DFT results

K3TlAc2O6 [C2/m] by r²SCAN → distance to the convex hull 48 meV/atom, atomisation energy per atom 4.59 eV per atom, mass per unit volume 6.46 g/cm³, formation enthalpy with spin-orbit coupling -2.188 eV per atom